First-principles data

| crystal | symmetry | system | theory | remark | result |
|---|---|---|---|---|---|
| diamond (C) | - | S substitutional, charge -1, spin 1/2, about C2v symmetry, nucleus: C with 4 C at 1.53 to 1.58 Å, 2.67 Å from the atom with the most spin, mean of 2 alike | HSE06 | probably depends on the cell's size | isotropic ¹³C hyperfine coupling a 73.2 MHz; axial ¹³C hyperfine coupling b (A∥ = a + 2b) 0.56 MHz; net spin on the atom (in its Voronoi cell) 0.015 electrons; net s spin on the atom (in its PAW sphere) 0.009 electrons; net p spin on the atom (in its PAW sphere) 0.003 electrons |
| 4H-SiC | P63mc | Rh on Si's site, 4H polytype, charge -1, spin 1, on the hexagonal site of Si, about Cs symmetry, nucleus: C with 3 Si at 1.83 to 1.84 Å and 1 Rh at 2.06 Å, 2.06 Å from the atom with the most spin | PBEsol on HSE06 geometries | the ground state is unsure | isotropic ¹³C hyperfine coupling a 7.41 MHz; axial ¹³C hyperfine coupling b (A∥ = a + 2b) 7.16 MHz; net spin on the atom (in its Voronoi cell) 0.188 electrons |